crystal; system; theory; remark; log10 of the uptake rate on W(110) over that on Si3N4 (250 °C); log10 of the uptake rate on W(110) over that on Si3N4 (350 °C)
clean W(110) vs. a-Si₃N₄, σ(NH₂) = 4.3 nm⁻², σ(NH) = 4.3 nm⁻²; "initial uptake of tetrakis(dimethylamido)hafnium after the inhibitor benzotriazole (100 Pa; a layer with a one-molecule gap in each cell wherever it stays), precursor supplied at 10 Pa"; transition-state theory on optB88-vdW//r²SCAN+rVV10 (no better than guessing on published processes); "r2SCAN+rVV10 missed its lab check on sticking probabilities; first steps on ideal surfaces, not a film's selectivity; one patch of a glass that a learned potential made; the slab has a lower form; this approach missed its lab check on selectivity; uptake on Si3N4 may be too low; uptake on W(110) may be too high"; 14.6; 13.8